Calculated properties

formula, symmetry, method, heat of formation [eV atom⁻¹]
Dion–Jacobson CsCa2Nb3O10, P4/mmm, r2SCAN, -3.02